We ran r2SCAN molecular dynamics on the recoil ejection of H2O from the surface of clean amorphous HfO2 after addition of HBr at 5.0 nm⁻² (whole H2O group kicked along the outward surface normal, 1 O–Hf bond to the surface, group's O atom 3.60 Å below the topmost atom, 1.19 nm² cell, 0 K) (remark: not checked against measurements; a learned potential made the glass) and found that its estimated asymptotic outward kinetic energy of H2O for an initial recoil energy of 4.315 eV is 0.17 eV.